Task: estimate the hybrid DFT (HSE06) result for Pb(In) (next to 4 As) in In3PAs2 [I-4m2, no. 119] (16.7% Pb-doped, under -1.5% (001) epitaxial strain) (remark: doubtful).
Answer: M_tot per cell 0.000 μ_B and largest atomic spin magnetic moment 0.000 μ_B

Task: estimate the PET-OMat-S+D3(BJ) (machine-learned potential) result for a sheet of W2MoS3Se3 [Cm] (2 layers).
Answer: energy of cleavage 0.5 J/m2

Q: What does DFT (PBEsol) give for B substituting for C in SnSi2CGe2 [P3m1] (1 in 4)?
A: The calculated E_gap (HOMO-LUMO) is 0.000 eV.

Task: estimate the DFT (PBE) result for the (110) surface of AgCoAl [I4mm] (12.2 Å film) (remark: doubtful: it includes the strain energy of another functional's geometry).
Answer: specific surface energy 1.6 J/m2

Q: What does DFT (PBEsol) give for Fe(Ti) in Ba3TaTi2O9 [P2/m, no. 10] (site fraction 1/4) (remark: doubtful)?
A: The substitutional energy is 4.5 eV.

Q: What does DFT (PBE) give for FeSbO4 [I4_1md, no. 109]?
A: The volume is 11 Å^3/atom.

Task: estimate the PBE+D3(BJ) result for a 2D sheet of WSeS [C2/m, no. 12] (1 layer thick).
Answer: conduction band minimum below the vacuum level 3.5 eV

Q: What does PET-OMAD-S (machine-learned potential) give for Hf5C2N3 [R-3m, no. 166]?
A: The volume is 12 Å^3/atom.

Q: What does PW91 give for neutral Va(O) (site 1 of 2) in minium (Pb3O4) (28-atom simulation cell, O-rich chemical potentials)?
A: The defect formation enthalpy ΔHf is 1.8 eV.

Q: What does DFT (r2SCAN) give for wurtzite CdO (at a (0001) biaxial strain of -1%)?
A: The calculated widest band gap in the vicinity of the Fermi level is 0.243 eV and the calculated E_gap (HOMO-LUMO) is 0.120 eV.
Measurements on unstrained CdO (Fm-3m) find an optical gap of 2.5 eV.

Q: What does PBE+D2 give for a sheet of Ge3H (with Br for the outermost H)?
A: The valence band maximum below the vacuum level is 5.4 eV.

Q: What does DFT (r2SCAN) give for HgZn5Se6 [Pm, no. 6]?
A: The cell parameter a is 7.047 Å, the lattice parameter b is 4.058 Å, the lattice constant c is 9.975 Å and the lattice angle β of the conventional cell is 90.12 degrees.

Q: What does DFT (r2SCAN) give for WTiMo2Te8 [P3m1, no. 156]?
A: The near-Fermi-level density of states (DOS, window half-width ≈ 0.4 eV) is 0.244 states/eV per atom.

Q: What does DFT (PBE) give for the (11-20) ordered Cd0.4Zn0.6S surface [R3m, no. 160] (6.0-Å-thick slab)?
A: The specific surface energy is 0.3 J/m2.

Q: What does PBE+D3(BJ) give for As(Se) (site 7 of 7) in ordered MoS0.25Se1.75 [P3m1, no. 156] (site fraction 1/21)?
A: The cell parameter a is 3.261 Å, the lattice constant c is 25.10 Å, the mean distance between the dopant and its 3 nearest neighbours is 2.531 Å and the ΔV/V (per-atom volumes) is -0.481 %.

Task: estimate the AM05 result for W.
Answer: near-Fermi-level density of states (DOS, window half-width ≈ 0.4 eV) 0.474 states/eV per atom